Q: What does r²SCAN give for Ag₅Ca₂Zn₂ (space group P4/mmm, No. 123)?
A: The formation energy is -0.2 eV per atom.

Q: What does r²SCAN give for La₃Rh₈Y (space group R3m, No. 160)?
A: The CIELAB lightness L* is 82, the a* is 6, the CIELAB yellow-blue coordinate b* is 6 and the chroma (C*ab) is 8.